First-principles data

compound	space group	functional	magnetic moment [μB/atom]
Li5Hg3	No. 193	r²SCAN+rVV10	0.00
Be2HfN2	P63/mmc	r2SCAN	0.00
ZnTe2O5	No. 60	r2SCAN	0.00
SrPd3Be2	P6/mmm	r2SCAN	0.00
NbNTeO7	No. 5	r²SCAN+D4	0.00
HgBi2Po2Te2	No. 166	optB88-vdW	0.00
Ti3RhN	No. 123	r2SCAN	0.00
LiRuP	P4/nmm	r2SCAN	0.00